HSE06 hybrid DFT gives N on O's site next to Y on Hf's site in monoclinic HfO2 [P21/c] (in its lowest form at each charge) (remark: not checked against measurements) a P_min (q = +4, EF at VBM), lowest principal value of the elastic dipole tensor Pij (P > 0 for expansion) of 12.6 eV, a median eigenvalue of Pij for q = +4 and EF = Ev (positive = lattice expansion) of 29.1 eV and a most positive principal value of the elastic dipole tensor for charge state +4, Fermi level pinned at the VBM (positive for an expansive defect) of 29.8 eV.